Computed values

Compound, Space group, System, Functional, Remark, Result
chalcopyrite SnCdP2, -, antisite phosphorus on the cadmium sublattice, r2SCAN+rVV10 with HSE06 band edges, -, unpaired electron number in the q = +3 state 0.00; unpaired electron number in the q = +2 state 1; unpaired electron number in the q = +1 state 0.00; unpaired electron number in the q = 0 state 1; unpaired electron number in the q = -1 state 0.00
α-BeI2, -, aluminum substitutional on beryllium, r2SCAN+rVV10 with HSE06 band edges, -, unpaired electron number in the q = +1 state 0.00; unpaired electron number in the q = 0 state 1; unpaired electron number in the q = -1 state 0.00
T-YTaO4, I41/a, Cl on O's site, r2SCAN with HSE06 band edges, further charges may be stable, unpaired electron number in the q = +1 state 0.00; unpaired electron number in the q = 0 state 1
inverse spinel SnZn2O4, P4122, tin vacancy, r2SCAN with HSE06 band edges, further charges may be stable, unpaired electron number in the q = -3 state 1; unpaired electron number in the q = -4 state 0.00
VO(PO4), P4/n, interstitial Li, r2SCAN+rVV10 with HSE06 band edges, -, unpaired electron number in the q = +1 state 0.00; unpaired electron number in the q = 0 state 1
rhombohedral Y6TeO12, R-3, "nitrogen substitutional on oxygen, Wyckoff site 18f, x = 0.04, y = 0.18, z = 0.89", r2SCAN with HSE06 band edges, -, unpaired electron number in the q = +1 state 2; unpaired electron number in the q = 0 state 1; unpaired electron number in the q = -1 state 0.00
monoclinic Mg3Te2Se, Cc, "manganese substitutional on magnesium, crystallographic site 4a located at 0.03, 0.42, 0.02", r2SCAN+rVV10 with HSE06 band edges, further charges may be stable, unpaired electron number in the q = +1 state 4; unpaired electron number in the q = 0 state 5
Li2HfF6, P-31m, S on F's site, r2SCAN with HSE06 band edges, further charges may be stable, unpaired electron number in the q = +3 state 0.00; unpaired electron number in the q = +2 state 1; unpaired electron number in the q = +1 state 0.00; unpaired electron number in the q = 0 state 1; unpaired electron number in the q = -1 state 0.00
monoclinic SiSeS, P21/c, nitrogen substitutional on selenium, r2SCAN+rVV10 with HSE06 band edges, further charges may be stable, unpaired electron number in the q = 0 state 1; unpaired electron number in the q = -1 state 0.00
monoclinic RuAsTe, P21/c, bromine substitutional on tellurium, r2SCAN with HSE06 band edges, further charges may be stable, unpaired electron number in the q = +1 state 0.00; unpaired electron number in the q = 0 state 1
rhombohedral Sr6YAlB6O18, R-3, zirconium substitutional on yttrium, r2SCAN with HSE06 band edges, -, unpaired electron number in the q = +1 state 0.00; unpaired electron number in the q = 0 state 1; unpaired electron number in the q = -1 state 0.00; unpaired electron number in the q = -2 state 1; unpaired electron number in the q = -3 state 0.00
tetragonal ordered Ba0.25Sr0.75TiO3, I4mm, "oxygen vacancy, Wyckoff site 8c, atomic coordinates 0.25, 0.25, 0.51", r2SCAN with HSE06 band edges, "further charges may be stable; By its imaginary polar vibration the perfect crystal would distort at 0 K, and these numbers are for the undistorted form", unpaired electron number in the q = +2 state 0.00; unpaired electron number in the q = +1 state 1
Cs3AsS4, Pnma, "S vacancy, site 4c at 0.21 0.25 0.75", r2SCAN+rVV10 with HSE06 band edges, "further charges may be stable; From another starting structure this defect rearranged the whole cell, so a lower form exists, its energies are upper limits, and its levels may be wrong", unpaired electron number in the q = +2 state 0.00; unpaired electron number in the q = +1 state 1; unpaired electron number in the q = 0 state 0.00
BaAlNbO5, C2/c, interstitial O, r2SCAN with HSE06 band edges, further charges may be stable, unpaired electron number in the q = +2 state 0.00; unpaired electron number in the q = +1 state 1; unpaired electron number in the q = 0 state 0.00; unpaired electron number in the q = -2 state 0.00
monoclinic V2SrO6, C2/m, oxygen interstitial, r2SCAN with HSE06 band edges, "The perfect crystal gains by a distortion that a defect or a carrier set off in another calculation, so it is probably unstable at 0 K, and these numbers are for the undistorted form", unpaired electron number in the q = +3 state 1; unpaired electron number in the q = +2 state 0.00; unpaired electron number in the q = +1 state 1; unpaired electron number in the q = 0 state 0.00; unpaired electron number in the q = -2 state 0.00
tetragonal perovskite SnSrO3, -, aluminum substitutional on tin, r2SCAN with HSE06 band edges, further charges may be stable, unpaired electron number in the q = 0 state 1; unpaired electron number in the q = -1 state 0.00